## Ge2C(100) surface (space group I-4m2), 7.0 Å thin film
hybrid DFT (HSE06) results
remark: doubtful: it includes the strain energy of another functional's geometry
surface energy: 1.36 J/m²

## IrAu2Zn5 (space group I4/mmm), (100) surface, 10.0 Å film
DFT (PBEsol) results
remark: doubtful: the cells may differ in a second way, such as a distortion that only some of them made, so their differences needn't come from the stated change
work function: 4.68 eV

## Sn(0001) surface (space group P6_3/mmc), 7.6 Å slab, dangling bonds saturated with H
DFT (r2SCAN) results
ionization potential: 4.80 eV

## ZnPb3STe2Se (space group Pm)
HSE12 results
volume: 31.1 Å³ per atom

## Au2Ca (space group Imma), v_Ca[0], 24 atoms/cell
DFT (r2SCAN) results
mean outward shift of the defect site's first shell of neighbours: -0.015 Å
largest shift of a host atom: 0.149 Å

## SnPb7S6Se2 (space group P-1), v_Pb[0] (next to 3 S and 3 Se), 32 atoms per supercell, pure elements as reference
hybrid DFT (HSE06) results
defect formation energy: 1.23 eV

## Bi3AsSe3O4 (space group Amm2)
GW (G₀W₀@HSE06) results
computed band gap: 1.35 eV

## AlIn2Sc4N7 (space group Imm2), In_Sc[0] (site 4 of 4), 28 atoms per supercell, pure elements as reference
DFT (PBEsol) results
defect formation energy: 4.73 eV

## In3Se2 (space group R-3m), Se_In[0] (next to 3 In and 3 Se), 35-atom cell, In-rich growth conditions
DFT (r2SCAN) results
defect formation energy: 1.48 eV

## wurtzite GaAs (space group P6_3mc), Mo_Ga, 1/18 substitution
DFT (PBEsol) results
substitution energy: 2.89 eV

## CuBaN (space group P4_2/mmc)
DFT (PBEsol) results
computed gap between filled and empty levels: 0.000 eV

## CoCu2 (space group P-6m2), (11-20) surface, 4.9 Å film
hybrid DFT (HSE06) results
work function: 4.32 eV

## CoGe2(101) surface (space group I4/mcm), 7.5 Å thin film
HSEsol results
work function: 4.82 eV

## Ge3C (space group Imm2)
PET-OMat-S (machine-learned potential) results
lowest optical phonon at the zone centre (negative if imaginary): 43.19 cm⁻¹

## Pt3In (space group C2/m), neutral Pt vacancy (site 1 of 3), 32-atom cell
DFT (r2SCAN) results
mean outward shift of the defect site's first shell of neighbours: -0.050 Å
largest shift of a host atom: 0.137 Å

## In4Se3S (space group P63mc), As substituting for Se (site 3 of 3), 1 in 18
r2SCAN+D3(BJ) results
lattice constant a: 4.003 Å
lattice constant c: 33.06 Å
mean distance from the doped site to its 3 nearest neighbours: 2.574 Å
change in volume per atom: -0.427 %

## CN (space group Pnnm), (010) surface, 13.2 Å film
TASK results
remark: doubtful
work function: 4.06 eV

## Co3Se4O10Cl2 (space group C2/m), Li_Co (site 1 of 2), 1/6 substitution
DFT (PBEsol) results
substitution energy: -2.89 eV

## orthorhombic ZnCu2GeS4, As_S (site 1 of 3), 1/16 substitution
r2SCAN+D3(BJ) results
remark: doubtful: it includes the strain energy of another functional's geometry
substitution energy: 1.68 eV

## Al2NiPtTi2 (space group P-6m2)
DFT (PBEsol) results
bulk modulus: 160 GPa

## Al8Ir2Ti (space group Immm)
DFT (PBEsol) results
bulk modulus: 139 GPa

## ordered Ge2.5Si1.5C3 (space group Cm)
DFT (r2SCAN) results
density of states within about 0.4 eV of the Fermi level: 0.098 states/eV per atom

## IrZnF6 (space group R-3)
SOGGA results
largest spin moment on one atom: 0.680 μB

## ordered Sc0.6Ga0.2Al0.2N(010) surface (space group Imm2), 8.8 Å thin film
DFT (PBEsol) results
electron affinity: 3.30 eV